First-principles data

| Compound | Method | Remark | Result |
|---|---|---|---|
| two-layer Mn2SbTe2 | r2SCAN+rVV10 | this method failed a lab check: work of separation | work of separation 0.428 J/m^2 |
| two-layer MnBr2 | r2SCAN+rVV10 | this method failed a lab check: normal stiffness | out-of-plane interlayer force constant per unit area 40.4 GPa/nm |
| R-3m YOF(01-12) on P63/mmc Ti(0001) | r2SCAN+rVV10 | this method missed its lab check | film electronic permittivity (out-of-plane) 3.32 |
| WGe2 on GaN(10-10) | r2SCAN with HSE06 band edges | this method failed its lab check | electron Schottky barrier 0.80 eV; hole Schottky barrier 2.35 eV |
| hafnium disilicide (001)/trigonal lanthanum oxide (01-11) interface | r2SCAN+rVV10 | this method failed a lab check: work of separation | work of separation 1.47 J/m^2 |
| cubic lanthanum(111)/copper selenophosphate (010) interface | r2SCAN+rVV10 | - | minimum distance across the interface d_min 2.90 Å; interfacial dipole energy -0.92 eV |
| HfZn2 on top of α-Ga2O3(11-20) | r2SCAN with HSE06 band edges | this method failed its lab check | electron Schottky barrier 0.16 eV; hole Schottky barrier 4.46 eV |
| copper(111) on top of tantalum nitride (110) (rock salt type) | r2SCAN+rVV10 | - | separation between the metal and substrate slabs 2.20 Å |
| Cu3Au(111) on top of alumina(01−12) (corundum type) | r2SCAN+rVV10 | this method failed a lab check: a work of adhesion's change between two substrates | work of separation 1.25 J/m^2; metal–substrate work of adhesion Wa (not exceeding 2σ_metal) 1.25 J/m^2; equilibrium contact angle 103 degrees |
| lead(111) on top of rock salt-type scandium nitride (001) | r2SCAN+rVV10 with HSE06 band edges | - | electron Schottky barrier -0.15 eV |
| crystalline ScZrN2/a-HfO2, with 7 O/nm² at the interface | r²SCAN | a learned potential made the glass | work function of the separated electrode 5.484 eV |
| ScAlN2(110) [wurtzite (10-10)]/sodium lutetium sulfide (0001) interface | r2SCAN+rVV10 with HSE06 band edges | - | valence band step from NaLuS2 to ScAlN2 -0.48 eV; conduction band step from NaLuS2 to ScAlN2 0.49 eV |